[HSE06] zinc-blende GeSi [F-43m], W on Si's site, ordered model, charge -1, 1 unpaired electron (remark: from a small supercell, whose images affect the defect strongly): distance from W to Ge (the 4 nearest Ge) = 2.44 Å